DFT results

Task: estimate the optB88-vdW//rev-vdW-DF2 result for the reaction SiH3CH3* → SiH2CH3* + H* on Si-terminated PtSi(011) (axes b < a < c) precovered with 7.6 F per nm² (cell cross-section 1.58 nm^2) (remark: not checked against measurements; the surface itself rearranges; the layer rearranges into a lower form than its reference; it may split as it lands; an adsorbed state may be short-lived; the layer has a lower arrangement that the search missed; may include a further rebuilding of the surface).
Answer: reaction energy for separately adsorbed reactants and products 0.01 eV

Q: What does rev-vdW-DF2 give for the reaction Si3H8* → SiH3SiH2* + SiH3* on Co/Si-terminated CoSi(100) precovered with 2.6 acac per nm² (1.56 nm² cell, acac: acetylacetonate) (remark: not checked against measurements; an adsorbate has partly split; it may split as it lands)?
A: The reaction energy for separately adsorbed reactants and products is 0.21 eV.

Task: estimate the optB88-vdW//rev-vdW-DF2 result for HCOOH* → HCOO* + H* on Ru(0001) precovered with 1.3 dmpd nm⁻² (1.59 nm² cell, dmpd: 2,4-dimethylpentadienyl) (remark: not checked against measurements).
Answer: reaction energy for separately adsorbed reactants and products -1.08 eV

Q: What does r²SCAN+rVV10 give for the reaction Si-O + H2S → Si-SH + H-O of one molecule with one Si-O bond in vitreous Si2N2O (attack at the Si of one SiO3N1 unit, 1.63 Å bond picked for low saddle-point energy, leaving O shared by 2 Si with a bridging angle of 122°) (remark: this method missed its lab check on reaction energies; a learned potential made the glass; the attacked bond doesn't fully break)?
A: The energy change on reaction, starting from the free gas and the gas-free glass (negative when favoured) is 0.27 eV.

Q: What does RPBE//rev-vdW-DF2 give for SiF3CH3(ads) → SiF2CH3(ads) + F(ads) on Ti5Si3(0001) with mixed Si/Ti termination (remark: not checked against measurements; the program warned about an electronic state)?
A: The reaction energy for separately adsorbed reactants and products is -1.32 eV.

Task: estimate the r²SCAN+rVV10//rev-vdW-DF2 result for the transfer of one hydrogen atom from adsorbed Mo(NH3)Cl5 to the Mo/N-terminated β-Mo2N(001) surface to leave adsorbed Mo(NH2)Cl5 (remark: this method puts whole depositions too far uphill; may include the slab's own magnetism).
Answer: reaction energy for separately adsorbed reactants and products 0.25 eV

Task: estimate the optB88-vdW//rev-vdW-DF2 result for AlI* → Al* + I* on Al/Co-terminated CoAl(110) with 5.5 P/nm² preadsorbed (cell cross-section 0.91 nm^2) (remark: this method puts whole depositions too far uphill; the program warned about an electronic state).
Answer: reaction energy for separately adsorbed reactants and products 0.88 eV

Task: estimate the HSE06-D3(BJ)//r²SCAN+rVV10 with a ωB97M-V cluster correction result for the etch step (*N)2SiCl2 + HCl(g) → (*N)SiCl3 + *NH (HCl breaking the Si-N back bond; once the site has reacted with 1 HCl; the site also has a dative bond to *NH2) on β-Si3N4(0001) with 6.0 Cl and 6.0 NH per nm² (1.50 nm² cell) (remark: not checked against measurements; includes the relief of any strain from the step before; other bonds change too).
Answer: ΔE_rxn from isolated reactants to product -1.23 eV

Q: What does optB88-vdW//rev-vdW-DF2 give for Al(C2H5)3Cl* dissociation to Al(C2H5)2Cl* + C2H5* on Ni2Al3(10-11)-Al (remark: this method puts whole depositions too far uphill)?
A: The reaction energy for separately adsorbed reactants and products is -0.75 eV.

Task: estimate the r²SCAN on r²SCAN+rVV10 geometries result for the reaction Si-F + H2S → Si-SH + HF of one molecule with one Si-F bond in amorphous fluorinated silicon oxide (SiOF) with 7 at.% fluorine (simulation cell Si36F8O68) (attack at a single representative 1.58 Å bond, on a four-coordinate Si with F at 1.58 Å and O at 1.61, 1.61 and 1.61 Å, departing F bound to 1 Si) (remark: the same calculation in r2SCAN+rVV10 missed its lab check on reaction energies; the glass is a bond-switching model).
Answer: overall reaction energy from the separated molecule and glass to the reacted glass and gaseous by-product (negative if exothermic) 1.19 eV

Task: estimate the r²SCAN+rVV10//rev-vdW-DF2 result for the reaction Zr(CH3O)(MeCp)2(CH3)* → Zr(CH3O)(MeCp)(CH3)* + (MeCp)* on Si-terminated ZrSi2(021) (axes c < a < b) (remark: this method puts whole depositions too far uphill).
Answer: reaction energy for separately adsorbed reactants and products -0.64 eV

Q: What does r²SCAN+rVV10//rev-vdW-DF2 give for the reaction AlH(CH3)2* → AlH(CH3)* + CH3* on Al/Ni-terminated NiAl(110) precovered with 2.4 dmap per nm² (1.64 nm² cell, dmap: 1-dimethylamino-2-propoxide) (remark: this method puts whole depositions too far uphill; the layer rearranges into a higher form than its reference, and a lower one may exist; an adsorbed state may be short-lived; the layer rearranges into a lower form than its reference; the layer has a lower arrangement that the search missed)?
A: The reaction energy for separately adsorbed reactants and products is -0.37 eV.

Task: estimate the rev-vdW-DF2 result for the reaction Hf(N(CH3)2)(NH2)(Cp)* → Hf(HN(CH3)2)Cp(NH)* on Hf/N-terminated HfN(100) (remark: this method puts whole depositions too far uphill).
Answer: reaction energy for separately adsorbed reactants and products 1.35 eV

Q: What does rev-vdW-DF2 give for the reaction Ta(N(CH3)2)5(NH2)* → Ta(HN(CH3)2)(N(CH3)2)4(NH)* on N-terminated ε-TaN(10-11) (remark: this method puts whole depositions too far uphill)?
A: The reaction energy for separately adsorbed reactants and products is -0.10 eV.

Q: What does RPBE//rev-vdW-DF2 give for the surface reaction CH3* → CH2* + H* over θ-CuAl2(101) (Al/Cu termination) (remark: not checked against measurements)?
A: The reaction energy for separately adsorbed reactants and products is 0.72 eV.

Task: estimate the HSE06-D3(BJ)//r²SCAN+rVV10 result for the etch step (*Si)2CH2 → the surface without it + CH2(g) (CH2 leaving; once the site has reacted with 1 H2) on fully H-passivated 4H-SiC(000-1) surface, with one H bonded to every outermost C atom (0.98 nm^2 surface supercell) (remark: r2SCAN+rVV10 missed its lab check on desorption; on the hexagonally stacked one of this polytype's two terraces).
Answer: overall reaction energy to the desorbed products 4.83 eV

Q: What does rev-vdW-DF2 give for the dissociation of adsorbed HCHO into adsorbed HCO and H on Mo(110) at an EtCp precoverage of 2.3 nm⁻² (cell cross-section 1.75 nm^2) (remark: not checked against measurements)?
A: The reaction energy for separately adsorbed reactants and products is -0.32 eV.

Q: What does ωB97M-V//r²SCAN+rVV10 give for the reaction O-InMe2* → O-In(CH2)* + CH4 (hydrogen transfer between ligands; following O-H* + InMe3 → O-InMe2* + CH4; the grafted In is bonded to one O and one OH of the surface) on α-cristobalite SiO2(101) with single silanols (one OH per surface Si) at 4.9 per nm² (periodic surface cell, 1.63 nm²) (remark: not checked against measurements)?
A: The reaction energy to infinitely separated products (best site among those sampled) is 2.71 eV.

Task: estimate the ωB97M-V//r²SCAN+rVV10 result for the reaction O-H* + SiH2Cl2 → O-SiH2Cl* + HCl (first ligand exchange) on hydroxylated TiO2 (anatase) (001), 4.7 terminal OH/nm^2 (periodic surface cell, 1.28 nm²) (remark: not checked against measurements; other bonds change too).
Answer: energy of reaction between isolated reactants and isolated products 0.11 eV

Q: What does RPBE//rev-vdW-DF2 give for the reaction Rh(C2H4)2(acac)* + O* → Rh(CH3C(O)CHC(CH2)O)(C2H4)2* + OH* on Rh(100) (acac: acetylacetonate) (remark: this method puts whole depositions too far uphill)?
A: The reaction energy for separately adsorbed reactants and products is -0.52 eV.

Task: estimate the RPBE//rev-vdW-DF2 result for HCHO* dissociating to CH2* + O* on Al/Cu-terminated η2-CuAl(001) (b < c < a) (remark: not checked against measurements).
Answer: reaction energy for separately adsorbed reactants and products -0.71 eV

Q: What does optB88-vdW//rev-vdW-DF2 give for the CH2CHCCCHCHC* + O* → CHCHCCCHCHC* + OH* step on the (100) surface of Ir (remark: not checked against measurements)?
A: The reaction energy for separately adsorbed reactants and products is -0.26 eV.

Q: What does rev-vdW-DF2 give for CHNHC(ads) → CHNC(ads) + H(ads) on CoSi2(110) with mixed Co/Si termination (remark: not checked against measurements)?
A: The reaction energy for separately adsorbed reactants and products is 0.31 eV.

Q: What does rev-vdW-DF2//r²SCAN+rVV10 give for the reaction Ga(CH3)2* + H* → GaCH3* + CH4(g) (elimination from an adsorbed fragment; the group's CH3 leaves with the other site's H) at two bonded surface atoms (Ge-Ga(CH3)2 and Ge-H) on otherwise H-passivated Ge(110) surface (periodic surface cell, 1.36 nm²) (remark: not checked against measurements)?
A: The reaction energy with products at infinite separation is 0.20 eV, the ΔE_rxn (adsorbed products, before desorption) is 0.09 eV and the energy of desorption of the gaseous product is 0.12 eV.

Task: estimate the rev-vdW-DF2 on r²SCAN+rVV10 geometries result for the reaction Nb-O + HF → Nb-F + H-O of one molecule with one Nb-O bond in vitreous Nb2O5 (one bond chosen as representative, 1.9 Å long, coordination 6 O at the attacked Nb and 3 Nb at the leaving O, angles to the bond at that O 106° and 131°) (remark: the same calculation in r2SCAN+rVV10 missed its lab check on reaction energies; a learned potential made the glass; the search is unsure in glasses with a metal; the attacked bond doesn't fully break).
Answer: energy change on reaction, starting from the free gas and the gas-free glass (negative when favoured) 0.07 eV

Q: What does optB88-vdW//rev-vdW-DF2 give for on-surface decomposition of Al(N(CH3)2)3F* to Al(N(CH3)2)3* and F* on D0₂₃ ZrAl3(110) with Al termination (remark: this method puts whole depositions too far uphill)?
A: The reaction energy for separately adsorbed reactants and products is -0.13 eV.

Task: estimate the RPBE//rev-vdW-DF2 result for the reaction cyclo[CCCHCHCHCH]* → CHCHCHCCCH* on Si-terminated hexagonal MoSi2(10-11) (remark: not checked against measurements).
Answer: reaction energy for separately adsorbed reactants and products 0.64 eV

Q: What does RPBE//rev-vdW-DF2 give for SiCl3CH3* dissociating to CH3* + SiCl3* on Si/Ti-terminated C54 TiSi2(131) in the a < b < c axis convention (remark: not checked against measurements)?
A: The reaction energy for separately adsorbed reactants and products is -0.62 eV.

Q: What does r²SCAN+rVV10//rev-vdW-DF2 give for H atom transfer from adsorbed CH3C(C)CH2 to the Si-terminated Mo5Si3(110) surface, leaving CH3C(C)CH* (remark: not checked against measurements)?
A: The reaction energy for separately adsorbed reactants and products is 0.06 eV.

Task: estimate the rev-vdW-DF2 result for the reaction SiH2I2* → SiHI2* + H* on Si-terminated NbSi2(10-12) precovered with 13.7 Si per nm² (1.53 nm² cell) (remark: not checked against measurements; the layer has a lower arrangement that the search missed).
Answer: reaction energy for separately adsorbed reactants and products -0.94 eV

Q: What does r²SCAN+rVV10 give for the reaction GaCH3* → Ga* + CH3* (decomposition of an adsorbed fragment; the group's CH3 moves to a surface Ge atom that is two bonds from its site) bridging the two atoms of one dimer (Si and Si) on otherwise clean Si0.5Ge0.5(001)-2×1, strained to the lattice of Si (−2.0%) (2.36 nm² cell) (remark: not checked against measurements; one random arrangement of the alloy; the initial surface has a lower form; the surface rearranged as it relaxed)?
A: The reaction energy is -0.85 eV and the reaction energy into the product at the optimal site identified is -1.05 eV.

Q: What does r²SCAN+rVV10//rev-vdW-DF2 give for the reaction CCNH* → CCN* + H* on Pt(111) (remark: not checked against measurements)?
A: The reaction energy for separately adsorbed reactants and products is -0.02 eV.